Compound & System & Method & Remark & Result \\
\hline
reaction Ru(chd)(CO)3* → Ru(cyclo[CH2CHCHCHCHCH])(CO)3* + H* on Ru(0001) & chd: 1,3-cyclohexadiene & optB88-vdW//rev-vdW-DF2 & the same calculation in rev-vdW-DF2 missed its lab check & reaction barrier measured from the adsorbed reactant 0.59 eV; E_a,app (from the gas-phase reactant) -2.85 eV \\
bare W(110) & bis(tert-butylimido)bis(dimethylamido)molybdenum adsorbed on a full inhibitor layer of (dimethylamino)trimethylsilane (bound by SiMe3(NMe2) → SiC5H14N* + ½ H2; 2.0 per nm²), less one molecule per cell,, 1.48 nm² cell & transition-state theory on optB88-vdW//r2SCAN+rVV10 & not checked against measurements; the inhibitors move aside, over an unknown barrier; with estimated vibrations & activation energy of non-dissociative desorption at 250 °C (Arrhenius) 3.14 eV; log10(k_des/s⁻¹) for molecular desorption at 150 °C -13.9; log10(k_des/s⁻¹) for molecular desorption at 250 °C -6.7; log10(k_des/s⁻¹) for molecular desorption at 350 °C -1.9 \\
gaseous MoSF2⁻ & anion of: difluorosulfidomolybdenum & ωB97M-V//ωB97X-D3(BJ) & - & spin degeneracy of the electronic ground state 4 \\
amorphous indium gallium zinc oxide (In:Ga:Zn = 2:2:1 in atomic ratio) with interstitial chlorine & where at net charge -1 it sits as a chloride ion forming 2.61 Å, 2.62 Å and 2.90 Å Cl–In bonds, electron chemical potential at the CBM, referred to (1/2)Cl2 & DFT (r2SCAN) & a learned potential made the glass; not checked against measurements; one site in one model & formation energy at charge -1 -0.63 eV \\
α-cristobalite SiO2(101) surface with a single-silanol density of 4.9 nm⁻² & reaction O-Hf(OMe)3* + H2O → O-Hf(OH)(OMe)2* + MeOH (co-reactant's ligand exchange; following O-H* + Hf(OMe)4 → O-Hf(OMe)3* + MeOH; the grafted Hf is bonded to one O and one OH of the surface), 1.63 nm² surface cell & ωB97M-V//r2SCAN+rVV10 & r2SCAN+rVV10 missed its lab check on barriers & forward reaction barrier from the adsorbed state 0.41 eV; transition-state energy relative to the separated reactants -0.48 eV; E_a,rev (from adsorbed products) 0.33 eV; maximum uphill energy along the full pathway through desorption, from any state to any later one 0.92 eV \\
ZB GaAs & As_i defect, charge 0, spin 1/2, about Cs symmetry, nucleus: As with 4 Ga at 2.43 to 2.48 Å, 4.63 Å from the atom with the most spin, mean of 2 alike & DD-PBE0 on HSE06 geometries & the sign means little, as η is near 1 & ⁷⁵As NQCC 7.50 MHz \\
CH3C* adlayer on Sc–Si-terminated ScSi(010) (axis lengths c < a < b) & surface cell area 1.16 nm² & rev-vdW-DF2 & - & Φ(θ = 8.6 nm⁻²) 2.98 eV; q_Bader per adsorbate (average, 8.6 nm⁻²) -1.70 e \\
amorphous In-Ga-Zn-O (In:Ga:Zn = 1:2:1) & In atom (with a share of the trapped electrons; neighbours O at 2.16, 2.34, 2.40 and 2.64 Å; nearest metal Ga at 2.94 Å; 2.52 Å from the defect) at an O vacancy holding one H (charge -1; as H on metal; the missing O was bonded to 1 In and 2 Ga; nearest metals Ga at 1.9 Å, In at 2.5 Å, Ga at 2.7 Å, In at 3.0 Å and In at 3.6 Å) & HSE06 on r2SCAN geometries & such values missed their lab check, which had only other elements; a learned potential made the glass; metals trap two of the electrons, and in HSE06 such forms are almost never as stable as charge +1; includes a lasting rearrangement of the glass & C_Q (e²qQ/h) of ¹¹⁵In -406 MHz; EFG asymmetry parameter η 0.53 \\